{"compound": "TaCuPtPd", "space_group": "I4̄m2", "method": "optPBE-vdW", "formation energy [eV per atom]": -0.36}
{"compound": "HfTa2N", "space_group": "P4/nmm", "method": "SCAN+rVV10", "formation energy [eV per atom]": -0.95}